First-principles data

HSE06-D3(BJ)//r2SCAN+rVV10 run on hydrogen-covered silicon (001)-2×1 surface with its in-plane lattice parameter changed by −1.5%, reaction Si3H8(g) + H* → SiH3* + Si2H6(g) (exchange with a surface group; the molecule's Si atom gives one of its own H atoms to the leaving group, and takes the surface's) at a surface Si atom, 2.29 nm² cell (remark: not checked against measurements) finished: adsorption energy before reaction (negative if bound) = -0.65 eV, reaction energy (from the separated reactants to the separated products) = -0.33 eV, reaction energy (from the separated reactants to the adsorbed products, before desorption) = -0.77 eV, desorption energy of the gaseous product = 0.45 eV
HSE06-D3(BJ)//r2SCAN+rVV10 run on OH-covered a-SiO2 with 4.1 OH sites per nm², reaction O-H* + SiH3Me → O-SiH2Me* + H2 (first ligand exchange), 1.45 nm² cell (remark: not checked against measurements; one patch of a glass that a learned potential made) finished: adsorption energy before reaction (negative if bound) = -0.59 eV, reaction energy (from the separated reactants to the separated products) = -1.05 eV, reaction energy (from the separated reactants to the separated products, at the best site found) = -1.17 eV, reaction energy (from the separated reactants to the adsorbed products, before desorption) = -1.12 eV, desorption energy of the gaseous product = 0.06 eV